Computed values

clean 2×1 Si(001) with all top-layer sites occupied by arsenic, neutral Ga atom on Si's site, 2.36 nm² surface cell
functional: HSE06-D3(BJ)//r2SCAN+rVV10
remark: r2SCAN+rVV10 missed its lab check; its electronic state is in doubt
layer-9-to-layer-2 segregation energy, negative values favour segregation: -0.63 eV
third-layer segregation energy between the dimer rows, referenced to the ninth layer, negative if favourable: -0.26 eV
fourth-layer segregation energy between the dimer rows, referenced to the ninth layer, negative if favourable: -0.11 eV
energy change on moving the atom from the ninth to the fourth layer, beneath a dimer row: 0.10 eV
sixth-layer segregation energy, referenced to the ninth layer, negative if favourable: -0.03 eV

clean diamond(001)-2×1, neutral As atom on C's site, 1.01 nm² cell
functional: rev-vdW-DF2//r2SCAN+rVV10
remark: r2SCAN+rVV10 missed its lab check; a carrier lies partly on the slab's underside; its electronic state is in doubt; the reference's carrier lies at the surface, so it depends on that one's depth
layer-9-to-layer-2 segregation energy, negative values favour segregation: -4.01 eV
third-layer segregation energy between the dimer rows, referenced to the ninth layer, negative if favourable: -3.18 eV
fourth-layer segregation energy between the dimer rows, referenced to the ninth layer, negative if favourable: -2.21 eV
energy change on moving the atom from the ninth to the fourth layer, beneath a dimer row: 0.34 eV
sixth-layer segregation energy, referenced to the ninth layer, negative if favourable: -0.38 eV

clean 2×1 Si(001) with all top-layer sites occupied by germanium, neutral Te atom on Si's site, 2.36 nm² surface cell
functional: RPBE//r2SCAN+rVV10
remark: r2SCAN+rVV10 missed its lab check; may include the trapping of the dopant's carrier
layer-9-to-layer-2 segregation energy, negative values favour segregation: -1.82 eV
third-layer segregation energy between the dimer rows, referenced to the ninth layer, negative if favourable: -0.73 eV
fourth-layer segregation energy between the dimer rows, referenced to the ninth layer, negative if favourable: -0.56 eV
sixth-layer segregation energy, referenced to the ninth layer, negative if favourable: -0.19 eV